First-principles data

W (110), bare, HfCl4 adsorbed on a full inhibitor layer of (tert-butyl)(dimethylamino)dimethylsilane (bound by SiMe2(tBu)(NMe2) → SiC8H20N* + ½ H2; 2.0 per nm²), less one molecule per cell,, 1.48 nm² supercell | r²SCAN+rVV10 (remark: not checked against measurements) | adsorption energy of the intact molecule, negative when bound: -3.41 eV
OH- and NH-terminated β-Si3N4(0001) (6.0 OH/nm², 6.0 NH/nm²), (benzene)(1,3-cyclohexadiene)ruthenium adsorbed, 1.50 nm² supercell | ωB97M-V//r²SCAN+rVV10 (remark: not checked against measurements; the slab has a lower form) | adsorption energy of the intact molecule, negative when bound: -0.87 eV
pristine TiN(100), Mo(CO)6 adsorbed on a full inhibitor layer of acetic acid (bound by AcOH → C2H3O2* + ½ H2; 5.6 per nm²), less one molecule per cell,, 1.78 nm² supercell | rev-vdW-DF2//r²SCAN+rVV10 (remark: not checked against measurements) | adsorption energy of the intact molecule, negative when bound: -0.71 eV
a-HfO2 (6.7 OH/nm²), tris(cyclopentadienyl)lanthanum adsorbed on a full inhibitor layer of aniline (bound by aniline + OH* → C6H6N* + H2O; 4.2 per nm²), 1.19 nm² supercell | r²SCAN+rVV10 (remark: not checked against measurements; one patch of a glass that a learned potential made) | adsorption energy of the intact molecule, negative when bound: -0.95 eV
hydroxylated wurtzite ZnO(0001), with 5.6 bridging OH per nm², MoCl5 adsorbed on a full inhibitor layer of aniline (bound by aniline + OH* → C6H6N* + H2O; 4.9 per nm²), less one molecule per cell,, 1.44 nm² cell | HSE06-D3(BJ)//r²SCAN+rVV10 (remark: not checked against measurements; its electronic state is in doubt; the adsorbed precursor is ionized, so this holds only at about one per cell; the polar slab has an unscreened field) | adsorption energy of the intact molecule, negative when bound: -1.02 eV
wurtzite CoO(0001) with 5.7 bridging OH per nm² (a model of cobalt's native oxide), carrying the product of O-H* + Mo(NMe2)4 → O-Mo(NMe2)3* + HNMe2, H2 adsorbed, 1.40 nm² supercell | rev-vdW-DF2//r²SCAN+rVV10 (remark: not checked against measurements; the precursor's own reaction is doubtful; the reference surface relaxed to a lower form; this method nearly closes the oxide's gap) | adsorption energy of the intact molecule, negative when bound: -0.08 eV
Ru (10-10), bare, MoCl5 adsorbed on a full inhibitor layer of aniline (bound by aniline → C6H6N* + ½ H2; 3.3 per nm²), less one molecule per cell,, 0.92 nm² supercell | optB88-vdW//r²SCAN+rVV10 (remark: not checked against measurements; its electronic state is in doubt; r2SCAN+rVV10's magnetism here may be an artefact) | adsorption energy of the intact molecule, negative when bound: -3.03 eV
pristine NiAl(110), tricarbonyl(trimethylenemethane)ruthenium adsorbed, 0.92 nm² supercell | rev-vdW-DF2//r²SCAN+rVV10 (remark: not checked against measurements; the adsorbed molecule has a nearly broken bond) | adsorption energy of the intact molecule, negative when bound: -1.21 eV
Cu (111), bare, tricarbonyl(trimethylenemethane)ruthenium adsorbed on a full inhibitor layer of imidazole (bound by imidazole → C3H3N2* + ½ H2; 6.1 per nm²), 1.48 nm² supercell | optB88-vdW//r²SCAN+rVV10 (remark: not checked against measurements) | adsorption energy of the intact molecule, negative when bound: -0.57 eV
H–Si(110) (every top-layer Si singly H-terminated), (cyclopentadienyl)tris(dimethylamido)hafnium adsorbed, 1.25 nm² supercell | ωB97M-V//r²SCAN+rVV10 (remark: not checked against measurements) | adsorption energy of the intact molecule, negative when bound: -0.74 eV
methylated amorphous SiO2 with 2.8 × 10¹⁴ Si-CH3/cm² and 1.4 × 10¹⁴ OH/cm² (SiOCH model), H2 adsorbed on a full inhibitor layer of butyltrihydroxysilane (bound by Si(nBu)(OH)3 → SiC4H11O3* + H*; 2.8 per nm²), 1.45 nm² supercell | r²SCAN+rVV10 (remark: this method missed its lab check on layers' densities and losses; one patch of a glass that a learned potential made; the slab may have a lower form) | adsorption energy of the intact molecule, negative when bound: -0.10 eV
hydroxylated (0001) face of hexagonal La2O3 at an areal OH density of 10.0 nm⁻², RuO4 adsorbed, 1.20 nm² supercell | rev-vdW-DF2//r²SCAN+rVV10 (remark: not checked against measurements; an electron probably moves on adsorption; its electronic state is in doubt; the slab has a lower form; the surface has many forms, and lower ones may exist) | adsorption energy of the intact molecule, negative when bound: -0.83 eV